Calculated properties

Compound & Case & Theory & Remark & Bader charge of Ru (ground state) [e] & Bader charge of Ru (with the core hole, counting its charge) [e] \\
\hline
clean Ru(0001) & surface Ru atom (bonded to 9 Ru, and to Cl of the adsorbate; level with the adsorbate-free surface's top heavy atom) beside intact adsorbed SiMe3Cl, coverage 0.99 per nm² & r²SCAN on r²SCAN+rVV10 geometries & at best metastable, as a reacted form is lower & 0.04 & -0.23 \\
bare, unpassivated (110) RuAl & surface Ru atom (bonded to H, 6 Al and 4 Ru, and to C of the adsorbate; 0.1 Å above the adsorbate-free surface's top heavy atom; one of 2 alike) beside reacted GaMe3 (split into CH3Ga (on Ru), CH3 (on Ru) and CH3 (on Al and Ru)), coverage 1.00 per nm² & r²SCAN on r²SCAN+rVV10 geometries & other products may be lower & -1.56 & -1.42 \\